First-principles data

Within HSE06, phosphorus replacing selenium (P<sub>Se</sub>) in HfSe<sub>3</sub> (space group P2<sub>1</sub>/m, monoclinic) (site 2e at 0.61 0.25 0.83) is found to have a (0/1-) acceptor level above the valence band of 0.47 eV and a (0/1-) acceptor level below the conduction band of 0.47 eV. the Mn<sub>2</sub>VGe (111) surface (space group Fm-3m, cubic) (a half-occupied layer of Mn termination above V) was studied in r2SCAN, where its WF equals 4.03 eV. the NaCdVO<sub>4</sub> (010) surface (space group Cmcm, orthorhombic) (2 O termination above Na, from the bulk band edges) was studied in r2SCAN, where its ionisation energy equals 7.46 eV. B on Ga's site next to Si on Ga's site in zinc-blende GaAs (space group F-43m) was studied in HSE06, where its association energy for B<sub>Ga</sub>[0] + Si<sub>Ga</sub>[1+] -> (B<sub>Ga</sub>-Si<sub>Ga</sub>)[1+] (> 0 is attractive) equals -0.05 eV. Within DD-RSH-CAM, O on Te's site in MgTe (space group F-43m) is found to have a (1+/0) donor level above the valence band of 0.25 eV, a (1+/0) donor level below the conduction band of 3.78 eV, a (0/1-) acceptor level above the valence band of 3.19 eV, a (0/1-) acceptor level below the conduction band of 0.85 eV, a (1-/2-) double acceptor level above the valence band of 3.74 eV and a (1-/2-) double acceptor level below the conduction band of 0.30 eV. the Cr<sub>2</sub>GaN (0001) surface (space group P6<sub>3</sub>/mmc, hexagonal) (a half-occupied layer of Ga termination above Cr) was studied in r2SCAN, where its WF equals 4.64 eV. the Sr<sub>5</sub>InGe<sub>2</sub> (112) surface (space group I4/mcm, tetragonal) (2 Sr termination above Sr) was studied in r2SCAN, where its WF equals 2.22 eV. Within r2SCAN, the eta-Ti<sub>3</sub>N<sub>2</sub> (0001) surface (Ti termination above N) is found to have a surface relaxation Δz of the outer Ti atoms (relative to the slab center, outward positive) of -0.06 angstrom.